Task: estimate the PBEsol result for perovskite CaTiO3 with 1 Ta for Ti and 1 N for O in 8 formula units (lowest arrangement found, stress-free, space group P1, pseudocubic axes a ≤ b ≤ c) (remark: not checked against measurements).
Answer: a-axis lattice constant 3.807 Å, cell length b 3.817 Å, c 3.845 Å, V_cell/Z 55.87 Å³, average M–X–M angle between connected octahedra 153.2 degrees and largest cell-angle deviation Δθ_max from 90° 1.1 degrees

Task: estimate the RPBE on r2SCAN geometries result for Al migration by the vacancy mechanism in Nb4N3 in I4/mmm (on Nb's site, paired with a vacancy of Nb, rich limits set by the pure elements or spontaneous vacancies, ignoring other compounds) (remark: the same calculation in r2SCAN missed its lab check; diffusion in real samples may be far faster).
Answer: diffusion activation energy at the equilibrium vacancy concentration under Nb-rich conditions 4.50 eV and diffusion activation energy at the equilibrium vacancy concentration under N-rich conditions 3.13 eV

Task: estimate the HSE06 ΔSCF result for an O atom (bonded to 3 Hf at 2.03 to 2.24 Å; 2.2 Å from the defect's centre; 2.9 Å into the monoclinic HfO2 from the interface) at an O vacancy (charge +2; 1.8 Å into the monoclinic HfO2 from the interface) in a stack of m-HfO2(001)/a-SiO2 heterostructure (remark: atoms' shifts narrowly missed their lab check; one small model of the interface; atoms move off their sites).
Answer: O 1s XPS chemical shift from the mean line inside the monoclinic HfO2 layer of the defect-free stack 0.59 eV

Task: estimate the r²SCAN result for an O atom (bonded to 2 Ga and 1 Zn; 2.78 Å from the defect) at an O vacancy holding one H (charge +1; as H on metal; the missing O was bonded to 2 Ga and 1 Zn; nearest metals Ga at 2.0 Å, Ga at 2.0 Å, Zn at 2.9 Å, Ga at 3.2 Å and Ga at 3.3 Å) in amorphous oxide with a metal composition of In:Ga:Zn = 1:3:2 (remark: such values missed their lab check; a learned potential made the glass).
Answer: ¹⁷O NMR quadrupolar coupling parameter C_Q 5.06 MHz and EFG asymmetry parameter η 0.41

Task: estimate the r2SCAN ΔSCF on HSE06 geometries result for a C atom (bonded to 1 C at 1.69 Å and 4 Si at 1.78 to 1.88 Å; 1.7 Å from the defect's centre; 1.7 Å into the 4H-SiC from the interface at the Si face (0001) of 4H-SiC) at a C dangling bond (backed by three Si, a C adatom over a second-layer C) (charge +1; at the interface at the Si face (0001) of 4H-SiC) in a stack of atomistic model 2 of SiO2 on the basal planes of 4H-SiC (remark: atoms' shifts narrowly missed their lab check; one small model of the interface).
Answer: C 1s binding energy shift with respect to the average in the interior of defect-free 4H-SiC 0.90 eV

Task: estimate the PBEsol ΔSCF on HSE06 geometries result for a Si atom (bonded to 4 N at 1.67 to 1.82 Å; 3.1 Å from the defect's centre; 6.9 Å into the amorphous Si3N4 from the interface) at an N vacancy (charge +1; 4.6 Å into the amorphous Si3N4 from the interface) in a stack of Si3N4 capped with SiO2 (remark: atoms' shifts narrowly missed their lab check; one small model of the interface; the frozen core made Si's shifts 12% too large in test molecules; not converged with the cell's size).
Answer: ΔE_B(Si 2p) referenced to the average line position inside the a-Si3N4 layer without the defect 0.55 eV and Si 2p initial-state shift with respect to the average binding energy in the interior of the amorphous Si3N4 without the defect 0.55 eV

Task: estimate the r2SCAN+rVV10//rev-vdW-DF2 result for the Mo(C6H6)(a) → Mo(a) + C6H6(a) step on the Mo(110) slab with a pre-existing O adlayer of 10.7 atoms per nm² (slab cell with a surface area of 1.12 nm²) (remark: this method puts whole depositions too far uphill; the layer rearranges into a higher form than its reference, and a lower one may exist; the layer has a lower arrangement that the search missed).
Answer: reaction energy for separately adsorbed reactants and products 0.88 eV

Task: estimate the PBEsol (partly with r2SCAN force constants) + T-matrix and Boltzmann transport result for Ta on the Si site (Ta(Si)) in zinc-blende Ge0.5Si0.5 in #216 (ordered structure, charge state +1, off-center Ta resembling an interstitial–vacancy pair, free-carrier scattering neglected, defect concentration 1 × 10²⁰ cm⁻³) (remark: the same calculation in r2SCAN missed its lab check on dopants that give free carriers; from a small supercell, whose images affect the defect strongly; the real, disordered material conducts heat much less well; the force constants are rough).
Answer: κ_L (300 K, boundary MFP 20 nm) 5.15 W/m·K, κ_L (300 K, boundary MFP 100 nm) 7.97 W/m·K and κ_L (300 K, boundary MFP 1000 nm) 11.9 W/m·K

Q: What does r2SCAN+rVV10 give for tetragonal (P42/nmc) ZrO2 co-doped with 9.38 at.% Y and 9.38 at.% V (cation basis) (0 GPa, Zr26Y3V3O64 quasirandom supercell, single configuration) (remark: this method missed its lab check)?
A: The mean static relative permittivity at constant strain is 36.5, the minimum principal value of the static relative permittivity tensor at fixed strain is 23.9, the intermediate principal component of the static permittivity tensor (clamped) is 38.1 and the greatest principal value of the static relative permittivity tensor at zero strain change is 47.3.

Q: What does binary-encounter-Bethe (BEB) theory on Hartree-Fock orbitals with an ωB97M-V threshold give for gaseous CoF (name: cobalt monofluoride) (remark: not checked against measurements; Hartree-Fock's electronic state may differ from DFT's; a ground state's spin is unsure; spin-contaminated)?
A: The Maxwell-averaged electron ionisation rate coefficient ⟨σv⟩ at T_e = 2 eV is 2.1e-16 m³/s, the Maxwell-averaged electron ionisation rate coefficient ⟨σv⟩ at T_e = 3 eV is 1.2e-15 m³/s, the Maxwell-averaged electron ionisation rate coefficient ⟨σv⟩ at T_e = 5 eV is 6.4e-15 m³/s and the Maxwell-averaged electron ionisation rate coefficient ⟨σv⟩ at T_e = 10 eV is 2.9e-14 m³/s.

Task: estimate the transition-state theory on optB88-vdW//r2SCAN+rVV10 result for the reaction [C2H3O2]* + MoCl5 → Cl* + [C2H3O2]MoCl4* at a full inhibitor layer of acetic acid (bound by AcOH → C2H3O2* + ½ H2; 7.4 per nm²) on clean tungsten (110) surface (lateral cell area 1.48 nm², under 10 Pa of gas) (remark: not checked against measurements; each molecule is taken to wait as the bound ion; the adsorbed precursor is ionized, so this holds only at about one per cell; with estimated vibrations).
Answer: Arrhenius activation energy at 400 °C, relative to the adsorbed state 2.94 eV, base-10 logarithm of the unimolecular rate constant from the adsorbed state in s⁻¹ at 400 °C -10.6 and lg(r_f / s⁻¹) per site, reverse reaction excluded, T = 400 °C -11.9

Q: What does RPBE//rev-vdW-DF2 give for the dissociation of adsorbed CH2 into adsorbed CH and adsorbed H on the Si-terminated (021) surface of C49-TiSi2 (indexed with a < c < b)?
A: The forward activation barrier from the adsorbed reactant is 0.87 eV.

Q: What does r2SCAN + SOC give for Zr2Ga3 in #43 (DFT-r2SCAN optimised structure, c_0 < a_0 < b_0)?
A: The ⟨v_F⟩ is 4.35 ×10⁵ m/s.

Task: estimate the r2SCAN ΔSCF on r2SCAN+rVV10 geometries result for a surface Pt atom (bonded to 9 Pt, and to Mo of the adsorbate; level with the adsorbate-free surface's top heavy atom; one of 2 alike) beside the adsorbed product of the step MoO2Cl* → MoO2* + Cl* (earlier: MoO2Cl2 dissociates at its bond to Cl) on bare Pt(111) (coverage 0.94 per nm²) (remark: its lab check passed, but had no case like this; the program warned about the relaxation's electronic state; the product may have lower forms).
Answer: Pt 4f7/2 binding energy (referenced to the Fermi level, calibrated to one measured line) 70.69 eV, Pt 4f7/2 chemical shift referenced to the substrate's own Pt 4f7/2 line -0.37 eV, initial-state Pt 4f7/2 chemical shift referenced to the substrate signal -0.53 eV and final-state contribution to the Pt 4f7/2 core-level shift relative to the substrate peak 0.16 eV

Q: What does ωB97X-D3(BJ) give for the protonolysis reaction NbI5(g) + N2H4(g) → Nb(NH2NH)I4(g) + HI(g)?
A: The entropy change at 298 K and 1 bar from the separated reactants to the singlet activated complex of step 2 of 2 is -170.6 J/(mol K) and the ZPE correction to the TS enthalpy relative to the isolated reactants (singlet surface, step 2 of 2) is -8.9 kJ/mol.

Task: estimate the HSE06 on r2SCAN geometries result for an O atom (bonded to 2 In and 2 Ga; 3.16 Å from the defect) at interstitial H (charge -1; as a hydroxyl; nearest metals Ga at 2.4 Å, Ga at 2.5 Å, Zn at 2.5 Å, Ga at 2.6 Å and In at 2.7 Å) in non-crystalline InGaZnO4 formed by cooling at 3 kelvin per picosecond (remark: such values missed their lab check; a learned potential made the glass; metals trap two of the electrons, and in HSE06 such forms are almost never as stable as charge +1; includes a lasting rearrangement of the glass).
Answer: ¹⁷O NMR quadrupolar coupling parameter C_Q 3.72 MHz

Task: estimate the RPBE//PBE0-D3(BJ) result for the gas-phase reaction PhEt → cyclo[C(CH2)CHCHCHCHCH] + CH3 (PhEt: ethylbenzene).
Answer: Δ_rH(298 K) 280.8 kJ/mol

Task: estimate the r²SCAN result for F-43m GaAs containing 8.1×10²⁰ cm⁻³ of Ge_As defects (3.7% of As sites) (host at its undoped r2SCAN lattice constants, with an ordered array of neutral impurities) (remark: not checked against measurements).
Answer: calculated band gap change due to dopant-induced lattice strain alone -0.007 eV

Task: estimate the r2SCAN-D4//ωB97X-D3(BJ) result for the formation of F⁻ and neutral GaF2(thf) by DEA to GaF3(thf) in the gas phase (thf: tetrahydrofuran) (remark: not checked against measurements).
Answer: thermodynamic threshold energy at 0 K 2.22 eV

Q: What does RPBE give for the Σ77 (645)[11-2] symmetric tilt grain boundary in fcc Cu (remark: not checked against measurements)?
A: The work of separation, W_sep is 1.83 J/m².

Task: estimate the r²SCAN result for a Si dangling bond (backed by two O and one Ge) with added F near the interface of SiO2 on Ge(001) (1.1 Å into the amorphous SiO2 from interface 2) (remark: one site in one model; shallow levels aren't counted; a lower structure may be missing).
Answer: single stable charge state over the full range of E_F in the Ge gap 0.00 e

Q: What does rev-vdW-DF2 give for the reaction H2O2* → 2 OH* on Ir(111)?
A: The transition-state O–O bond length for the bond being broken is 1.58 Å, the ν_imag of the transition state (magnitude, slab frozen) is 266 1/cm, the Bader charge on the adsorbate in the transition state (net) is -0.02 e and the zero-point energy contribution to the forward activation barrier is -0.03 eV.

Task: estimate the r2SCAN + T-matrix and Boltzmann transport result for a vacancy on Ga's site in beta-Ga2O3 in C2/m (tetrahedral Ga site, charge -3, no free-carrier scattering, averaged over directions) (remark: this method missed its lab check on dopants that give free carriers; the defect's scattering is probably a little low; the change in the bonds probably reaches beyond the atoms calculated; a lower structure may have been missed; this charge state may not be the stable one).
Answer: phonon thermal conductivity at 300 K and a defect density of 1 × 10¹⁷ cm⁻³ 18.7 W/m·K, κ_L at 300 K with 1 × 10¹⁸ defects/cm³ 18.6 W/m·K, lattice thermal conductivity at 300 K for a defect concentration of 1 × 10¹⁹ cm⁻³ 17.9 W/m·K, k_ph (300 K, defect conc. 1e20 cm⁻³) 13.5 W/m·K and κ_lat(300 K) at a defect concentration of 1×10²¹ cm⁻³ 6.34 W/m·K

Task: estimate the ωB97M-V/C-PCM//B3LYP-D4 result for the aqueous cleavage of the Hf-O bond of Hf(OH)3-OZr(OH)3 (a cluster model of doped or mixed HfO2) by H2O2 (keeping its O-O bond) (explicit solvation by 3 extra H2O, etchant conc. 1 M, alternate mechanism to the lowest found, via initial addition of the new ligand to the metal) (remark: this method missed its lab check; the metal has fewer neighbors than in many solids, so may react far more easily than its film; the metal may hold too few waters; ωB97M-V's barriers on metals are below measured ones; forms with a further bridge, which can be much lower, were left out).
Answer: Δ‡G at 25 °C (greatest increase from the reactants or any preceding local minimum) 79.8 kJ/mol

Task: estimate the r2SCAN+rVV10 result for polar orthorhombic ZrO2 (space group 29) with cation-site Be at 3.12% and compensating O vacancies on 1.56% of the O sublattice (0 GPa, Zr31BeO63 quasirandom supercell, single configuration).
Answer: average Bader charge per Be atom 1.76 e, average Bader charge per Zr atom 2.69 e and average Bader charge per O atom -1.35 e

Q: What does DD-r2SCAN give for Re on the Si site (Re(Si)) in beta-Si3N4 (total magnetic moment 1 μB for q = -4 and 2 μB for q = -5, metastable configuration at q = -4) (remark: one charge is never the lowest (negative U); a lower electronic state was found; an unsure charge correction)?
A: The total mass-weighted distortion ΔQ (-4/-5) is 1.29 amu^½ Å and the maximum displacement of any atom between the q = -4 and q = -5 geometries is 0.08 Å.

Task: estimate the B2GP-PLYP-D3(BJ)//ωB97X-D3(BJ) result for the gas-phase dissociative electron attachment e⁻ + GeH2Me → GeH2⁻ + CH3 (remark: not checked against measurements).
Answer: thermodynamic threshold energy at 0 K 1.13 eV

Q: What does r2SCAN+rVV10 give for Sr on the Mo site (Sr(Mo)) in 2H-MoS2?
A: The Bader charge on Sr for defect charge state q = 0 is 1.30 e, the Bader charge on Sr for defect charge state q = -1 is 1.28 e and the Bader charge on Sr for defect charge state q = -2 is 1.26 e.

Q: What does HSE06 on r2SCAN geometries give for P63mc GaN containing 1.2×10²¹ cm⁻³ of Sn_Ga substitutional defects (2.78% of Ga sites) (periodic neutral impurities, r2SCAN lattice of the undoped host, spin-orbit coupling neglected) (remark: this method missed its lab check)?
A: The optical band gap widening of the undoped host with the same number of electrons in the rigid-band model is 1.528 eV, the optical effective mass of the undoped host in the rigid-band approximation at the same electron concentration is 0.446 m0 and the unscreened plasma energy E_p for an equal density of conduction electrons in the frozen band structure of the undoped crystal is 1.94 eV.

Task: estimate the RPBE result for a 5-atom Ag cluster on bare Ta-terminated θ-TaN(0001) (unreacted with the surface) (remark: the same calculation in r2SCAN+rVV10 missed its lab check).
Answer: energy of the heaped or upright form less the flat-lying form 0.79 eV

Q: What does PBE0-D3(BJ)//ωB97X-D3(BJ) give for F⁺ fragment ion production via e⁻ + SnF2Cl2 → SnFCl2 + F⁺ + 2e⁻ in the gas phase (remark: not checked against measurements)?
A: The thermodynamic threshold energy at 0 K is 21.85 eV.

Task: estimate the HSE06 on r2SCAN geometries result for an O atom (bonded to 2 In, 1 Ga and 1 Zn; 2.33 Å from the defect) at interstitial H (charge -1; as H on metal; nearest metals Zn at 1.5 Å, Ga at 2.1 Å, In at 2.6 Å, In at 3.2 Å and Ga at 3.5 Å) in amorphous oxide with a metal composition of In:Ga:Zn = 2:1:1 (remark: such values missed their lab check; a learned potential made the glass; usually not the lowest form at this charge).
Answer: ¹⁷O NMR quadrupolar coupling parameter C_Q -2.42 MHz